{"formula": "NaAgSnTe2", "sg": "Pnma", "xc": "HSE06 with spin-orbit coupling", "theoretical energy band gap [eV]": 1.20}
{"formula": "KTaNbMoSi6N12", "sg": "P-6", "xc": "DFT-r2SCAN", "incompressibility [GPa]": 110}